First-principles data

We ran PBE0-D3(BJ) on r2SCAN+rVV10 geometries on the reaction Ti-O + H2O → Ti-OH + H-O of one molecule with one Ti-O bond in TiSi₂O₆ (amorphous) (local geometry of one site picked for low-energy transition and final states: 2.18 Å bond from the attacked Ti (6 O ligands) to the leaving O (bound to 3 Ti, angles to the bond 92° and 98°)) (remark: the same calculation in r2SCAN+rVV10 missed its lab check on reaction energies; a learned potential made the glass; other bonds change too; the search is unsure in glasses with a metal) and found that its reaction energy relative to the gas-phase molecule and the pristine glass (negative = exothermic) is -1.56 eV.